DFT results

LiPaO3 (space group R3c) by r²SCAN -> energy of formation -3.38 eV/atom
Li2CdCl4 (space group P4122) by r²SCAN -> computed band gap 4.75 eV
NaBO2 (space group R-3c) by r²SCAN -> energy above competing phases -27 meV/atom
ZnPt3O7 (space group R-3), temperature: 300 by Boltzmann equation in PET-MAD, on a structure that the potential relaxed and DFT didn't -> share of the lattice thermal conductivity that is tunnelling between modes at 300 K by the Boltzmann equation in a learned potential 1.00 %, share of the heat-carrying phonons' scattering that is by four-phonon collisions at 300 K by the Boltzmann equation in a learned potential 5.0 %, free path beyond which half of the heat is carried at 300 K by the Boltzmann equation in a learned potential 298.3 nm, lattice thermal conductivity along a at 300 K by the Boltzmann equation in a learned potential 67.63 W/(m K), lattice thermal conductivity along b at 300 K by the Boltzmann equation in a learned potential 67.63 W/(m K), lattice thermal conductivity along c at 300 K by the Boltzmann equation in a learned potential 10.41 W/(m K)
2H-CuAlO2 by HSE06 -> computed band gap 3.50 eV
Y2FeCo3Si4 (space group C222) by r²SCAN -> volume 14.5 Å³/atom
Rb2NaIn3Te6 (space group P-3m1) by r2SCAN+rVV10 -> energy of formation -0.74 eV/atom
GaAlO3 (space group R3c), temperature: 300 by r²SCAN -> lattice thermal conductivity in its best direction at 300 K by the Boltzmann equation in r2SCAN 19.10 W/(m K), mean lattice thermal conductivity with one isotope of each element at 300 K by the Boltzmann equation in r2SCAN 17.29 W/(m K), share of the heat-carrying phonons' scattering that is by four-phonon collisions at 300 K by the Boltzmann equation in r2SCAN 3.0 %, free path beyond which half of the heat is carried at 300 K by the Boltzmann equation in r2SCAN 83.4 nm, lattice thermal conductivity along a at 300 K by the Boltzmann equation in r2SCAN 16.19 W/(m K), lattice thermal conductivity along b at 300 K by the Boltzmann equation in r2SCAN 16.19 W/(m K)